DFT results

Task: estimate the r2SCAN, of the electrons alone, at long wavelengths result for CsYO2 [I-42d].
Answer: index of refraction 1.771 and linear birefringence 0.032

Task: estimate the r2SCAN, of the electrons alone, at long wavelengths result for K2Dy3O10B3 [Cm].
Answer: index of refraction 1.762 and linear birefringence 0.068